At the transition-state theory on optB88-vdW//r2SCAN+rVV10 level, the reaction Ru(tmm)(CO)3 → Ru(tmm)(CO)2* + CO* (Ru(tmm)(CO)3 = tricarbonyl(trimethylenemethane)ruthenium) at a full inhibitor layer of butyltrihydroxysilane (bound by Si(nBu)(OH)3 → SiC4H11O3* + ½ H2; 5.6 per nm²), less one molecule per cell, on clean TiN(100) (1.78 nm² supercell, gas pressure 10 Pa) (remark: not checked against measurements; from a constrained structure, not a true saddle; with estimated vibrations) shows a log k (base 10, k in s⁻¹) for the surface reaction from the adsorbed state at 250 °C of -57.7.
At the transition-state theory on HSE06-D3(BJ)//r2SCAN+rVV10 level, the reaction Mo(NtBu)2(NMe2)* + H2 → MoH(NtBu)(NHtBu)(NMe2)* on amorphous Si3N4 with 4.3 NH2 and 4.3 NH per nm², carrying the product of N-H* + Mo(NtBu)2(NMe2)2 → N-Mo(NtBu)2(NMe2)* + HNMe2 (2.33 nm² supercell, gas pressure 10 Pa) (remark: not checked against measurements; its edge-sharing tetrahedra may be unusually reactive; one patch of a glass that a learned potential made; the slab has a lower form; with estimated vibrations) shows a log k (base 10, k in s⁻¹) for the surface reaction from the adsorbed state at 250 °C of -1.3.
At the transition-state theory on optB88-vdW//r2SCAN+rVV10 level, the reaction AlMe3 → AlMe2* + Me* (AlMe3 = trimethylaluminium) at a full inhibitor layer of bis(dimethylamino)dimethylsilane (bound by SiMe2(NMe2)2 → SiC4H12N* + C2H6N*; 1.3 per nm²) on clean (110) surface of tungsten (1.48 nm² supercell, gas pressure 10 Pa) (remark: not checked against measurements; from a constrained structure, not a true saddle; the top may be a constrained point on the way into the layer; with estimated vibrations) shows a log k (base 10, k in s⁻¹) for the surface reaction from the adsorbed state at 250 °C of 7.0.
At the transition-state theory on HSE06-D3(BJ)//r2SCAN+rVV10 level, the reaction BuSH → SBu* + H* (by S-H scission; BuSH = butanethiol) on Cu native-oxide surrogate, Cu2O(100) with 5.6 bridging OH per square nanometer (1.43 nm² supercell, gas pressure 10 Pa) (remark: r2SCAN+rVV10 missed its lab check on sticking probabilities; with estimated vibrations) shows a log k (base 10, k in s⁻¹) for the surface reaction from the adsorbed state at 250 °C of 6.1.
According to transition-state theory on rev-vdW-DF2//r2SCAN+rVV10, the reaction Ru(tmm)(CO)3 → Ru(tmm)(CO)2* + CO (Ru(tmm)(CO)3 = tricarbonyl(trimethylenemethane)ruthenium) at a full inhibitor layer of butanethiol (bound by BuSH + OH* → C4H9S* + H2O; 5.2 per nm²) on a-InGaZnO4 (6.9 OH/nm²) (1.16 nm² supercell, gas pressure 10 Pa) (remark: not checked against measurements; from a constrained structure, not a true saddle; one patch of a glass that a learned potential made; the slab has a lower form; with estimated vibrations) has a log k (base 10, k in s⁻¹) for the surface reaction from the adsorbed state at 250 °C of -45.7.
At the transition-state theory on rev-vdW-DF2//r2SCAN+rVV10 level, the reaction [C4H10O3P]H* + MoCl5 → [C4H10O3P]MoCl4* + HCl at a full inhibitor layer of butylphosphonic acid (bound by BuPO3H2 + OH* → PC4H10O3* + H2O; 3.3 per nm²) on amorphous HfO2 with 6.7 OH per nm² (1.19 nm² cell, gas at 10 Pa) (remark: not checked against measurements; an unconfirmed saddle; one patch of a glass that a learned potential made; with estimated vibrations) shows a log k (base 10, k in s⁻¹) for the surface reaction from the adsorbed state at 400 °C of 6.3.
According to transition-state theory on rev-vdW-DF2//r2SCAN+rVV10, the reaction [C2H3O2]* + Ru(tmm)(CO)3 → [C2H3O2]Ru(tmm)(CO)2* + CO (Ru(tmm)(CO)3 = tricarbonyl(trimethylenemethane)ruthenium) at a full inhibitor layer of acetic acid (bound by AcOH + OH* → C2H3O2* + H2O; 3.8 per nm²) on disordered RuO2 layer on Ru(0001), with 3.8 OH per nm² (a model of ruthenium's native oxide) (1.57 nm² cell, gas at 10 Pa) (remark: not checked against measurements; an unconfirmed saddle; its electronic state is in doubt; one patch of a glass that a learned potential made; with estimated vibrations) has a log k (base 10, k in s⁻¹) for the surface reaction from the adsorbed state at 250 °C of -6.2.
According to transition-state theory on HSE06-D3(BJ)//r2SCAN+rVV10, the reaction Hf(OiPr)4 → Hf(OiPr)3* + OiPr* (Hf(OiPr)4 = tetraisopropoxohafnium) on amorphous WO3 slab with a surface OH density of 4.1 per nm², modeling the native oxide on tungsten (1.46 nm² supercell, gas pressure 10 Pa) (remark: r2SCAN+rVV10 missed its lab check on sticking probabilities; one patch of a glass that a learned potential made; with estimated vibrations) has a log k (base 10, k in s⁻¹) for the surface reaction from the adsorbed state at 250 °C of 9.0.